Relaxed structures from a DFT study of these cases:
- interstitial I in Al (Fm-3m); I takes a site of Al and pushes that atom out
- a neutral Al vacancy in Al (Fm-3m)
- I trapped at a vacancy in Al (Fm-3m)
- I migration by the interstitial mechanism in Al (Fm-3m); at rest I takes a site of Al and pushes that atom out

They can include metastable forms, forms that only their symmetry keeps from distorting, and reference structures, such as a clean host or a free molecule. Many lattices were held, and may come from another functional. Learned potentials proposed many of the starting structures, and made any amorphous part.

A supercell (108 Al and 1 I atoms), relaxed in r2SCAN:
109
Lattice="0 0 11.9586 11.9586 0 0 0 11.9586 0" pbc="T T T"
I 0.005 -0.001 0.006
Al 8.013 0 0.002
Al 1.991 5.98 0.01
Al 3.898 0 0.084
Al 6.016 0.001 1.985
Al 2.016 1.192 2.018
Al 7.947 2.023 2.013
Al 4.296 2.151 1.975
Al 1.995 3.961 1.996
Al 6.047 4.073 2.004
Al 9.874 4.084 2.012
Al 0.008 5.98 1.993
Al 3.98 5.98 2.001
Al 7.963 5.98 2.008
Al 6.047 7.886 2.004
Al 9.874 7.876 2.012
Al 1.995 8 1.997
Al 4.297 9.808 1.974
Al 7.947 9.936 2.014
Al 2.02 10.773 2.021
Al 9.855 -0.001 2.108
Al 11.672 2.206 2.104
Al 11.676 9.752 2.104
Al 0.083 0 3.899
Al 3.886 0 3.888
Al 7.942 0 4.022
Al 5.997 2.001 4.031
Al 4.015 4.027 4.016
Al 7.953 3.999 4.023
Al 11.924 4.045 4.045
Al 2 5.98 3.981
Al 5.988 5.98 4.017
Al 9.936 5.98 4.024
Al 4.015 7.933 4.016
Al 11.924 7.914 4.045
Al 7.954 7.961 4.023
Al 5.997 9.959 4.031
Al 9.909 2.005 4.066
Al 9.91 9.955 4.065
Al 1.974 2.151 4.298
Al 1.973 9.808 4.298
Al 1.984 0 6.018
Al 5.953 0.001 5.954
Al 9.98 0 5.981
Al 4.03 2.001 5.999
Al 7.958 1.998 6.003
Al 11.91 1.986 6.028
Al 5.991 4.002 5.993
Al 9.937 4 6.002
Al 2.002 4.073 6.048
Al 4.016 5.98 5.989
Al 7.959 5.98 5.992
Al 11.94 5.979 6.001
Al 2.002 7.886 6.049
Al 5.991 7.958 5.993
Al 9.938 7.959 6.002
Al 4.03 9.959 5.999
Al 7.959 9.962 6.003
Al 11.909 9.973 6.029
Al 4.02 0 7.944
Al 2.012 2.023 7.949
Al 2.012 9.936 7.949
Al 0.001 0 8.014
Al 7.95 0 7.951
Al 6.002 1.998 7.96
Al 9.938 2.002 7.964
Al 4.021 3.999 7.955
Al 7.964 4 7.965
Al 11.94 4.013 7.954
Al 2.007 5.98 7.965
Al 5.99 5.98 7.961
Al 9.951 5.98 7.973
Al 11.94 7.946 7.954
Al 4.022 7.961 7.955
Al 7.964 7.959 7.965
Al 6.002 9.961 7.96
Al 9.937 9.957 7.965
Al 2.108 0 9.856
Al 9.884 0.001 9.885
Al 4.064 2.005 9.911
Al 7.963 2.002 9.939
Al 11.949 2.099 9.861
Al 6.001 4.001 9.939
Al 9.947 4.01 9.949
Al 2.01 4.084 9.876
Al 4.022 5.98 9.937
Al 2.01 7.876 9.876
Al 6.001 7.959 9.939
Al 9.947 7.95 9.949
Al 11.95 9.86 9.862
Al 4.064 9.955 9.911
Al 7.963 9.957 9.939
Al 5.98 0 9.981
Al 7.972 5.98 9.953
Al 11.944 5.98 9.967
Al 2.103 2.207 11.675
Al 2.102 9.752 11.678
Al 6.027 1.987 11.911
Al 9.86 2.099 11.95
Al 4.044 4.046 11.926
Al 7.953 4.013 11.941
Al 11.942 3.992 11.944
Al 5.999 5.98 11.942
Al 9.965 5.98 11.945
Al 4.044 7.914 11.926
Al 7.953 7.946 11.941
Al 11.943 7.966 11.944
Al 6.027 9.973 11.911
Al 9.86 9.86 11.952

A supercell (108 Al and 1 I atoms), relaxed in r2SCAN:
109
Lattice="0 0 11.9586 11.9586 0 0 0 11.9586 0" pbc="T T T"
I 0.092 0 0
Al 8.03 0 0
Al 5.887 1.901 0
Al 2.228 2.025 0
Al 9.904 2.071 0
Al 0.029 3.929 0
Al 7.949 3.983 0.001
Al 4.031 4.055 0
Al 1.99 5.979 0
Al 6.004 5.979 0
Al 9.983 5.979 0
Al 4.031 7.903 0
Al 0.029 8.03 0
Al 7.949 7.975 0.001
Al 2.227 9.933 0
Al 9.903 9.887 0.001
Al 5.887 10.058 0
Al 3.938 0 1.174
Al 7.978 2.046 1.999
Al 1.972 4.03 2.001
Al 6.024 4.026 2.003
Al 9.961 4.022 1.997
Al 3.998 5.979 2.02
Al 7.991 5.979 1.989
Al 11.947 5.979 1.976
Al 1.973 7.928 2.001
Al 6.024 7.933 2.003
Al 9.961 7.937 1.997
Al 7.978 9.913 1.999
Al 6.247 0 2.126
Al 9.871 -0.001 2.082
Al 11.938 2.095 2.11
Al 11.936 9.863 2.111
Al 4.013 2.28 2.161
Al 4.012 9.679 2.161
Al 1.786 0 2.36
Al 4.011 0 3.975
Al 6.01 2.026 4.024
Al 9.939 2.03 4.008
Al 7.976 4.014 3.998
Al 11.944 4.026 4.009
Al 1.983 5.979 3.987
Al 6.005 5.979 3.995
Al 9.956 5.979 3.993
Al 7.976 7.945 3.998
Al 11.944 7.933 4.01
Al 6.01 9.933 4.024
Al 9.939 9.929 4.008
Al 8.008 0 4.073
Al 11.832 0 4.076
Al 1.984 2.062 4.071
Al 4 4.07 4.066
Al 4 7.889 4.066
Al 1.984 9.897 4.071
Al 1.985 0 5.98
Al 5.966 0 5.98
Al 9.932 0 5.98
Al 3.999 1.995 5.98
Al 7.97 2.021 5.98
Al 11.932 2.015 5.98
Al 1.984 4.029 5.98
Al 6 4.011 5.98
Al 9.954 4 5.98
Al 4.004 5.979 5.98
Al 7.974 5.979 5.98
Al 11.949 5.979 5.98
Al 1.984 7.929 5.98
Al 6 7.948 5.98
Al 9.954 7.958 5.98
Al 7.97 9.938 5.979
Al 11.932 9.943 5.98
Al 4 9.964 5.98
Al 8.008 0 7.887
Al 11.831 0 7.883
Al 6.01 2.026 7.936
Al 1.984 2.062 7.889
Al 4 4.07 7.894
Al 4.001 7.889 7.894
Al 11.944 7.932 7.95
Al 1.984 9.896 7.889
Al 6.01 9.933 7.935
Al 4.012 0 7.984
Al 9.939 2.03 7.952
Al 7.976 4.014 7.962
Al 11.944 4.026 7.95
Al 1.983 5.979 7.973
Al 6.005 5.979 7.965
Al 9.956 5.979 7.966
Al 7.976 7.945 7.962
Al 9.939 9.929 7.952
Al 1.786 0 9.598
Al 6.246 0 9.834
Al 11.937 2.095 9.848
Al 4.013 2.279 9.798
Al 4.013 9.68 9.798
Al 11.937 9.864 9.849
Al 9.872 0 9.876
Al 3.998 5.979 9.94
Al 7.978 2.046 9.96
Al 1.973 4.03 9.959
Al 6.024 4.026 9.957
Al 9.961 4.022 9.963
Al 7.991 5.979 9.971
Al 11.947 5.979 9.983
Al 1.973 7.928 9.958
Al 6.024 7.933 9.957
Al 9.961 7.937 9.963
Al 7.978 9.913 9.96
Al 3.937 0 10.785

A supercell (108 Al and 1 I atoms), relaxed in r2SCAN:
109
Lattice="0 0 11.9586 11.9586 0 0 0 11.9586 0" pbc="T T T"
Al 7.973 0.025 0
Al 5.976 2.005 0
Al 9.97 2.005 0
Al 3.996 4.002 0
Al 7.973 4.002 0.003
Al 11.949 4.002 0
Al 5.976 5.998 0
Al 9.969 5.999 0
Al 7.972 7.979 0
Al 1.992 9.983 1.174
Al 6.032 0.068 1.988
Al 9.912 0.068 1.988
Al 7.972 2.037 1.989
Al 4.04 2.063 1.99
Al 11.906 2.063 1.989
Al 1.993 4.002 2.027
Al 6.008 4.002 1.989
Al 9.938 4.002 1.989
Al 4.039 5.941 1.989
Al 11.906 5.941 1.988
Al 7.972 5.967 1.989
Al 6.033 7.936 1.988
Al 9.912 7.935 1.988
Al 7.972 9.981 2.027
Al 1.994 0.361 2.065
Al 1.993 7.644 2.068
Al 4.33 9.98 2.067
Al 11.614 9.981 2.067
Al 7.972 0.027 3.993
Al 4.095 0.124 4.01
Al 11.85 0.125 4.009
Al 6.015 2.044 4.002
Al 9.93 2.044 4.001
Al 3.998 4.002 3.994
Al 7.972 4.002 3.998
Al 11.947 4.002 3.994
Al 6.014 5.96 4.001
Al 9.93 5.96 4.001
Al 4.094 7.88 4.01
Al 11.85 7.88 4.01
Al 7.972 7.977 3.994
Al 1.993 2.044 4.07
Al 1.993 5.959 4.07
Al 6.015 9.981 4.071
Al 9.93 9.981 4.071
I 1.992 9.983 4.151
Al 6.015 0.045 5.999
Al 9.93 0.045 5.999
Al 4.015 2.045 5.999
Al 7.972 2.022 5.995
Al 11.93 2.045 5.999
Al 1.993 4.001 5.967
Al 5.993 4.002 5.994
Al 9.952 4.002 5.994
Al 4.016 5.959 6
Al 7.973 5.981 5.994
Al 11.929 5.96 5.999
Al 6.015 7.959 6
Al 9.93 7.958 5.999
Al 7.973 9.981 5.967
Al 1.993 0.126 6.124
Al 1.993 7.878 6.124
Al 4.096 9.981 6.124
Al 11.848 9.981 6.124
Al 1.993 2.135 7.938
Al 1.993 5.867 7.936
Al 6.106 9.981 7.937
Al 9.839 9.981 7.937
Al 4.037 0.066 7.969
Al 7.973 0.053 7.988
Al 11.908 0.066 7.969
Al 6.006 2.035 7.99
Al 9.939 2.035 7.99
Al 4.024 4.002 7.988
Al 7.973 4.002 7.985
Al 11.921 4.002 7.988
Al 6.006 5.968 7.991
Al 9.939 5.968 7.991
Al 4.037 7.937 7.97
Al 11.908 7.937 7.969
Al 7.973 7.95 7.988
Al 1.993 9.981 8.009
Al 1.993 0.299 9.8
Al 1.993 7.701 9.799
Al 4.271 9.982 9.8
Al 11.673 9.982 9.8
Al 6.016 0.061 9.982
Al 9.929 0.061 9.982
Al 4.031 2.045 9.983
Al 7.973 2.037 9.982
Al 11.913 2.045 9.982
Al 1.993 4.003 9.972
Al 6.007 4.002 9.982
Al 9.938 4.002 9.982
Al 4.032 5.958 9.982
Al 7.973 5.967 9.982
Al 11.914 5.958 9.983
Al 6.016 7.943 9.982
Al 9.929 7.943 9.983
Al 7.972 9.981 9.973
Al 1.994 9.979 10.783
Al 1.993 2.056 11.948
Al 1.994 5.949 11.95
Al 0.087 8.074 11.938
Al 3.9 8.074 11.938
Al 6.026 9.982 11.95
Al 9.919 9.981 11.95
Al 0.085 11.889 11.938
Al 3.9 11.889 11.939

A supercell (108 Al and 1 I atoms), relaxed in r2SCAN:
109
Lattice="0 0 11.9586 11.9586 0 0 0 11.9586 0" pbc="T T T"
Al 5.979 1.987 0.008
Al 0 7.902 0.041
Al 4.011 11.956 0.01
Al 7.947 11.956 0.011
I 0.007 0.696 1.234
Al 2.229 4.079 1.933
Al 9.729 4.08 1.933
Al 4.011 1.988 1.996
Al 7.947 1.988 1.997
Al 5.979 3.991 1.994
Al 0 5.886 2.032
Al 4.048 6.027 1.992
Al 7.91 6.027 1.992
Al 2.004 7.927 2
Al 9.954 7.926 1.999
Al 5.98 7.951 1.997
Al 4.067 9.874 2.003
Al 7.894 9.877 2.003
Al 5.979 11.945 2.009
Al 11.956 9.798 2.064
Al 11.957 3.001 2.224
Al 2.334 11.799 2.163
Al 9.634 11.8 2.159
Al 1.971 2.005 3.992
Al 5.979 2.006 3.985
Al 9.988 2.005 3.991
Al 4.014 3.994 4
Al 7.945 3.995 4
Al 2.031 5.987 4.004
Al 5.979 5.98 3.995
Al 9.928 5.987 4.004
Al 0 7.911 4.004
Al 4.003 7.958 4.011
Al 7.956 7.959 4.01
Al 1.989 9.924 4.029
Al 5.98 9.936 4.015
Al 9.969 9.924 4.029
Al 0 11.9 4.139
Al 4.071 11.951 4.08
Al 7.889 11.95 4.077
Al 0.001 4.138 4.361
Al 0 1.962 6.04
Al 3.99 2.002 5.967
Al 7.969 2.003 5.966
Al 2.056 3.994 6.023
Al 5.979 3.993 5.973
Al 9.902 3.995 6.023
Al 4.005 5.99 5.982
Al 7.954 5.991 5.982
Al 0 6.057 6.048
Al 2.021 7.965 5.987
Al 5.979 7.968 5.984
Al 9.937 7.965 5.986
Al 4.002 9.942 5.995
Al 7.957 9.942 5.995
Al 0 9.951 6.035
Al 2.003 11.954 6.021
Al 5.98 11.956 6
Al 9.956 11.954 6.021
Al 4.051 0.003 7.921
Al 7.907 0.003 7.919
Al 5.98 2.012 7.93
Al 0 4.034 7.93
Al 0 7.898 7.888
Al 2.015 2.015 7.957
Al 9.944 2.015 7.957
Al 4.017 4.007 7.951
Al 7.941 4.007 7.951
Al 2.025 5.992 7.957
Al 5.98 6 7.952
Al 9.934 5.992 7.958
Al 4.005 7.97 7.96
Al 7.954 7.969 7.96
Al 2.028 9.949 7.968
Al 9.931 9.949 7.968
Al 5.979 9.957 7.971
Al 0 11.925 8.051
Al 0.002 9.556 9.825
Al 2.249 0.068 9.87
Al 9.705 0.069 9.869
Al 4.075 2.047 9.918
Al 7.884 2.048 9.919
Al 0 2.144 9.864
Al 5.98 4.027 9.928
Al 9.928 4.05 9.905
Al 2.031 4.051 9.903
Al 0 6.019 9.923
Al 4.019 5.999 9.947
Al 7.94 5.999 9.947
Al 5.98 0.001 9.962
Al 2.063 7.921 9.958
Al 9.896 7.922 9.958
Al 5.979 7.977 9.961
Al 4.017 9.951 9.958
Al 7.941 9.95 9.958
Al 11.955 11.728 10.868
Al 2.153 2.124 11.832
Al 9.809 2.121 11.834
Al 0 4.08 11.825
Al 4.071 4.035 11.911
Al 7.888 4.034 11.912
Al 2.014 5.99 11.942
Al 5.98 6.021 11.943
Al 9.945 5.99 11.941
Al 1.972 9.956 11.944
Al 5.979 9.967 11.95
Al 9.987 9.957 11.944
Al 3.99 7.984 11.953
Al 7.969 7.985 11.953

A supercell (107 Al and 1 I atoms), relaxed in r2SCAN:
108
Lattice="0 0 11.9586 11.9586 0 0 0 11.9586 0" pbc="T T T"
Al 3.963 -0.001 0
Al 7.996 -0.001 0
Al 5.98 1.987 0
Al 2.087 2.086 0
Al 9.871 2.087 -0.001
Al 0 3.962 0
Al 4.008 4.007 0
Al 7.95 4.008 0
Al 1.989 5.979 0
Al 5.979 5.978 0
Al 9.971 5.979 0
Al 4.009 7.949 0
Al 7.949 7.949 0
Al 0 7.995 0
Al 2.089 9.87 0
Al 9.869 9.869 0
Al 5.98 9.97 0
I 11.955 11.951 0.002
Al 5.98 -0.001 1.988
Al 4.011 2.005 2.006
Al 7.949 2.005 2.006
Al 2.006 4.01 2.006
Al 5.979 3.993 2.001
Al 9.953 4.01 2.006
Al 0 5.979 1.988
Al 3.994 5.978 2.001
Al 7.965 5.978 2.001
Al 2.006 7.948 2.006
Al 9.953 7.948 2.006
Al 5.979 7.964 2.001
Al 4.01 9.952 2.006
Al 7.949 9.952 2.006
Al 2.088 0 2.087
Al 9.87 0 2.089
Al 0 2.087 2.087
Al 0.001 9.869 2.089
Al 0 -0.001 3.962
Al 4.009 -0.001 4.009
Al 7.95 -0.001 4.009
Al 2.006 2.005 4.01
Al 5.979 2.001 3.994
Al 9.953 2.005 4.01
Al 0 4.008 4.009
Al 3.998 3.997 3.998
Al 7.961 3.997 3.998
Al 2.002 5.978 3.994
Al 5.98 5.979 3.995
Al 9.957 5.978 3.994
Al 0 7.949 4.009
Al 3.998 7.96 3.997
Al 7.962 7.96 3.997
Al 2.006 9.952 4.01
Al 5.979 9.957 3.994
Al 9.953 9.952 4.01
Al 1.988 -0.001 5.979
Al 5.979 -0.001 5.979
Al 9.97 -0.001 5.979
Al 0 1.987 5.979
Al 3.994 2.001 5.979
Al 7.965 2.001 5.979
Al 2.002 3.993 5.979
Al 5.979 3.995 5.979
Al 9.957 3.993 5.979
Al 0 5.978 5.979
Al 3.995 5.979 5.979
Al 7.963 5.979 5.979
Al 2.002 7.964 5.979
Al 5.979 7.963 5.979
Al 9.957 7.964 5.979
Al 0 9.97 5.979
Al 3.994 9.957 5.979
Al 7.965 9.956 5.979
Al 4.009 -0.001 7.95
Al 7.95 -0.001 7.95
Al 2.006 2.005 7.948
Al 9.953 2.005 7.948
Al 0 7.949 7.949
Al 2.006 9.952 7.948
Al 9.953 9.952 7.949
Al 0 -0.001 7.996
Al 5.979 2.001 7.965
Al 0 4.008 7.95
Al 3.998 3.997 7.961
Al 7.961 3.997 7.961
Al 2.002 5.978 7.965
Al 5.979 5.978 7.963
Al 9.957 5.978 7.965
Al 3.998 7.96 7.961
Al 7.961 7.96 7.961
Al 5.979 9.957 7.965
Al 2.087 0 9.871
Al 9.871 0 9.87
Al 0.001 2.086 9.872
Al 0 9.87 9.87
Al 5.979 -0.001 9.97
Al 4.01 2.005 9.953
Al 7.948 2.005 9.953
Al 2.006 4.01 9.953
Al 5.979 3.993 9.957
Al 9.953 4.01 9.953
Al 0 5.979 9.97
Al 3.994 5.978 9.957
Al 7.965 5.978 9.957
Al 2.006 7.948 9.953
Al 9.953 7.948 9.953
Al 5.979 7.964 9.957
Al 4.011 9.952 9.953
Al 7.949 9.952 9.953
